Simulation summary

compound, space group, system, functional, remark, result
breathing pyrochlore CuInCr4S8, -, "tin substituting for chromium (Sn_Cr), 1 in 8", DFT (LDA), -, density of states within about 0.4 eV of the Fermi level 0.167 states/eV per atom; spin polarisation near the Fermi level -15.42 %; net spin moment of the cell 20 μB; largest spin moment on one atom 2.779 μB
La2YGa6, "R-3m, #166", -, SevenNet-0 (machine-learned potential), -, bulk modulus 69 GPa
davemaoite (CaSiO3), "Pm-3m, #221", "iron substituting for silicon (Fe_Si), 1 in 8", HLE16, -, net spin moment of the cell 5.999 μB; largest spin moment on one atom 3.993 μB
Ir3PtGe4, "Pm, #6", "neutral platinum vacancy (V_Pt), 32-atom cell, from the pure elements", DFT-HSE06, doubtful: it includes the strain energy of another functional's geometry, formation energy 2.00 eV
Fe2Sb3 (10-11) surface, "R-3c, #167", 7.8 Å film, DFT-HSE06, doubtful: it includes the strain energy of another functional's geometry, surface energy 0.38 J/m²
InGaP2, Cm, -, DFT-PBEsol, -, formation energy -0.29 eV per atom
GaAl6As7, "I-4m2, #119", "neutral lithium interstitial defect (Li_i), 28-atom cell, from the pure elements", DFT-PBEsol, -, formation energy 0.28 eV
MgRhIn2, "Cmcm, #63", "neutral nitrogen interstitial defect (N_i), 24-atom cell", DFT-PBEsol, -, density of states within about 0.4 eV of the Fermi level 0.370 states/eV per atom